Simulation summary

Task: estimate the r2SCAN meta-GGA result for the intermetallic Y2Ni4Ga3 (011) surface in Cmce (spin-unpolarized).
Answer: work function 3.7 eV

Task: estimate the r2SCAN+rVV10 result for CsPt2Se3 in R-3m.
Answer: bulk modulus 33 GPa